Calculated properties

[PET-OMat-S (machine-learned potential)] W2MoNi (P4/mmm): C44 = 144.3 GPa, Poisson's ratio (Voigt–Reuss–Hill average) = 0.382, v_L (polycrystal) = 4.872 km s⁻¹, aggregate shear-wave velocity V_S = 2.126 km s⁻¹, θ_D from elastic constants = 291.6 K
[GGA-PBEsol] Hg2MgSSe2 (P3m1, No. 156): C44 = 12.42 GPa, Poisson's ratio (Voigt–Reuss–Hill average) = 0.375, v_L (polycrystal) = 3.339 km s⁻¹, aggregate shear-wave velocity V_S = 1.492 km s⁻¹, θ_D from elastic constants = 167.6 K
[PET-OMAD-S (machine-learned potential)] SrAl2C2 (P-3m1, No. 164): C44 = 96.90 GPa, Poisson's ratio (Voigt–Reuss–Hill average) = 0.172, v_L (polycrystal) = 7.845 km s⁻¹, aggregate shear-wave velocity V_S = 4.938 km s⁻¹, θ_D from elastic constants = 672.3 K
[PET-MAD-S 1.6 (machine-learned potential)] B3PAsSb (P3m1, No. 156): C44 = 98.89 GPa, Poisson's ratio (Voigt–Reuss–Hill average) = 0.179, Vickers hardness (empirical model) = 16.63 GPa, v_L (polycrystal) = 7.504 km s⁻¹, aggregate shear-wave velocity V_S = 4.693 km s⁻¹, θ_D from elastic constants = 632.7 K
[GGA-PBEsol] MnZn3Se4 (P-42m): C44 = 31.78 GPa, Γ-point frequency of the computational cell's topmost phonon branch = 246.6 cm⁻¹, maximum spin magnetic moment on a single atom = 4.165 μB, Poisson's ratio (Voigt–Reuss–Hill average) = 0.333, v_L (polycrystal) = 4.249 km s⁻¹, aggregate shear-wave velocity V_S = 2.128 km s⁻¹
[PET-OMat-S (machine-learned potential)] Ca2IrGaN (P4/mmm, No. 123): C44 = 39.48 GPa, Poisson's ratio (Voigt–Reuss–Hill average) = 0.290, v_L (polycrystal) = 4.607 km s⁻¹, aggregate shear-wave velocity V_S = 2.507 km s⁻¹, θ_D from elastic constants = 309.1 K
[PET-OMat-S (machine-learned potential)] ZrAuAg2 (I4/mmm, No. 139): C44 = 64.10 GPa, Poisson's ratio (Voigt–Reuss–Hill average) = 0.375, v_L (polycrystal) = 3.770 km s⁻¹, aggregate shear-wave velocity V_S = 1.686 km s⁻¹, θ_D from elastic constants = 213.7 K
[PET-MAD-S 1.6 (machine-learned potential)] Pb4CdTe5 (I4/m, No. 87): C44 = 11.06 GPa, Poisson's ratio (Voigt–Reuss–Hill average) = 0.290
[PET-OMat-S+D3(BJ) (machine-learned potential)] MgB2Se4 (I4/m, No. 87): C44 = 14.47 GPa, Γ-point frequency of the computational cell's topmost phonon branch = 696.3 cm⁻¹, Poisson's ratio (Voigt–Reuss–Hill average) = 0.231, v_L (polycrystal) = 3.764 km s⁻¹, aggregate shear-wave velocity V_S = 2.227 km s⁻¹, θ_D from elastic constants = 273.1 K
[GGA-PBEsol] TaRu2Ti (Fm-3m, No. 225): C44 = 93.92 GPa, Poisson's ratio (Voigt–Reuss–Hill average) = 0.357, v_L (polycrystal) = 5.481 km s⁻¹, aggregate shear-wave velocity V_S = 2.582 km s⁻¹, θ_D from elastic constants = 352.2 K
[MACE-MPA-0 (machine-learned potential)] SrIrRhO6 (P312, No. 149): C44 = 24.69 GPa, Poisson's ratio (Voigt–Reuss–Hill average) = 0.332, v_L (polycrystal) = 4.454 km s⁻¹, aggregate shear-wave velocity V_S = 2.235 km s⁻¹, θ_D from elastic constants = 305.8 K
[PET-OMAD-S (machine-learned potential)] CaAg2SiS4 (I-42m, No. 121): C44 = 18.91 GPa, Poisson's ratio (Voigt–Reuss–Hill average) = 0.411, v_L (polycrystal) = 4.117 km s⁻¹, aggregate shear-wave velocity V_S = 1.597 km s⁻¹, θ_D from elastic constants = 192.1 K